DFT results

crystal  space group  case  method  surface energy [J/m²]
Mg4Pt3  R-3m  (0001) surface, 7.1 Å film  r²SCAN+SOC  0.99